Within r²SCAN, the O-site Cl dopant in low-density a-InGaZnO4 (4.75 g/cc) (parent site O, CN = 3: Ga (1.81 Å), In (2.05 Å), In (2.21 Å)) (remark: a learned potential made the glass; not checked against measurements; one site in one model; may include the glass's own relaxation; the ion has left its site, so it's more like an interstitial near a neutral vacancy) is found to have a charge-state transition level (1+/1-) under the CBM of -0.02 eV.